According to DFT (PBE), Ge₅Si₄C₃ (space group Cm, #8) has a formation enthalpy of 0.32 eV atom⁻¹.
At the MACE-MPA-0+D3(BJ) (machine-learned potential) level, ilmenite-type ZnSnO3 (space group R-3) shows a formation enthalpy of -1.75 eV atom⁻¹.
According to PET-OMAD-S (machine-learned potential), 1T-titanium diselenide (remark: doubtful: it includes the strain energy of another functional's geometry) has a formation enthalpy of -1.14 eV atom⁻¹.
At the DFT (PBE) level, orthorhombic magnesium silicon nitride (space group Pna2₁, #33) (remark: doubtful: it includes the strain energy of another functional's geometry) shows a formation enthalpy of -1.18 eV atom⁻¹.
According to DFT (PBEsol), Zn8SeS6O (space group F-43m) has a formation enthalpy of -0.83 eV atom⁻¹.
At the PET-MAD-S 1.6+D3(BJ) (machine-learned potential) level, a sheet of PtSn₂ZrSe₈ (space group P2/m, #10) (1 layer) shows a formation enthalpy of -0.60 eV atom⁻¹.
At the MACE-MPA-0 (machine-learned potential) level, Mo2AsP (space group Pmn21) shows a formation enthalpy of -0.44 eV atom⁻¹.
At the DFT (PBEsol) level, Co₂BeSi (space group Fm3̄m, #225) shows a formation enthalpy of -0.68 eV atom⁻¹.
At the r2SCAN meta-GGA level, Fe₁₄NiCoN₄ (space group I4/mmm, #139) (remark: doubtful: it includes the strain energy of another functional's geometry) shows a formation enthalpy of -0.05 eV atom⁻¹.
At the DFT (PBE) level, B82-Zr2Al (space group P63/mmc) (remark: doubtful: it includes the strain energy of another functional's geometry) shows a formation enthalpy of -0.35 eV atom⁻¹.
At the MACE-MPA-0 (machine-learned potential) level, a sheet of SnTaZrSe₄S₂ shows a formation enthalpy of -0.86 eV atom⁻¹.
According to MS2, OsNi3B4 (space group Pm) (remark: doubtful: it includes the strain energy of another functional's geometry) has a formation enthalpy of -0.12 eV atom⁻¹.
At the DFT (PBEsol) level, TiNbFe4 (space group P63mc) (remark: doubtful: it includes the strain energy of another functional's geometry) shows a formation enthalpy of -0.19 eV atom⁻¹.
According to SCAN, Sn₃Si₃Ge₂ (space group P1, #1) (remark: doubtful: it includes the strain energy of another functional's geometry) has a formation enthalpy of 0.30 eV atom⁻¹.
According to SevenNet-0 (machine-learned potential), Ag₃SbO₄ (space group P4̄3n, #218) has a formation enthalpy of -0.60 eV atom⁻¹.
According to r2SCAN+rVV10, a sheet of 4H-tin disulfide (1 layer) (remark: doubtful: it includes the strain energy of another functional's geometry) has a formation enthalpy of -0.52 eV atom⁻¹.
At the SevenNet-l3i5 (machine-learned potential) level, potassium peroxide (KO) (space group P6̄2m, #189) shows a formation enthalpy of -1.05 eV atom⁻¹. In the lab, K2O2 (Cmce) shows a formation enthalpy of -494.1 kJ/mol (298.15 K).
At the optB88-vdW level, CdSnPAs (space group R3m) shows a formation enthalpy of -0.01 eV atom⁻¹.
According to DFT (PBEsol), SnHfZn₂O₆ (space group R3, #146) has a formation enthalpy of -2.18 eV atom⁻¹.
At the PW91 level, ScInO₃ (space group R3c, #161) shows a formation enthalpy of -2.56 eV atom⁻¹.
According to DFT (PBE), Ni₂SSe (space group P6̄m2, #187) has a formation enthalpy of -0.24 eV atom⁻¹.
According to DFT (PBE), TiAg₄S₄ (space group I4̄2m, #121) (remark: doubtful: it includes the strain energy of another functional's geometry) has a formation enthalpy of -0.48 eV atom⁻¹.
At the DFT (PBE) level, PbSnZr₂Sr₄O₁₂ (space group P4/m, #83) shows a formation enthalpy of -2.62 eV atom⁻¹.
According to DFT (PBEsol), Ti4CN3 (space group P4/mmm) has a formation enthalpy of -1.71 eV atom⁻¹.
According to r2SCAN+D4, a sheet of bismoclite (bismuth oxychloride) (1 layer) (remark: doubtful: it includes the strain energy of another functional's geometry) has a formation enthalpy of -1.45 eV atom⁻¹.
At the DFT (PBE) level, ZnPd₂La (space group P6₃/mmc, #194) (remark: doubtful: it includes the strain energy of another functional's geometry) shows a formation enthalpy of -0.72 eV atom⁻¹.
At the SevenNet-0 (machine-learned potential) level, InGa3O6 (space group Cm) shows a formation enthalpy of -1.80 eV atom⁻¹.
According to MACE-MPA-0 (machine-learned potential), HfGeSi₄N₈ (space group I4̄, #82) has a formation enthalpy of -0.88 eV atom⁻¹.
At the PET-MAD-S 1.6 (machine-learned potential) level, CuCdGe (space group Ima2, #46) shows a formation enthalpy of 0.15 eV atom⁻¹.
At the r2SCAN+rVV10 level, WMo3Se2Te6 (space group Pm) shows a formation enthalpy of -0.35 eV atom⁻¹.
According to PET-OMat-S (machine-learned potential), Fe2PdCo3Ni3 (space group P31m) has a formation enthalpy of 0.02 eV atom⁻¹.
According to PET-OMat-S (machine-learned potential), Bi₂In₂Eu (space group P3̄m1, #164) has a formation enthalpy of -0.30 eV atom⁻¹.